HSE06 gives a vacancy of O in monoclinic HfO2 (P21/c) (charge +1, spin 1/2, on the O site with 3 Hf at a mean 2.08 Å, about C1 symmetry, nucleus: Hf with 7 O at 2.04 to 2.24 Å, 6.25 Å from the atom with the most spin) (remark: hardly checked against measurements for such a metal; the orbital term is left out, and may be large; the isotropic part lacks core polarization) a principal ¹⁷⁷Hf hyperfine value (smallest in size) of 10.3 MHz, a principal ¹⁷⁷Hf hyperfine value (middle in size) of 10.6 MHz and a principal ¹⁷⁷Hf hyperfine value (largest in size) of 11.9 MHz.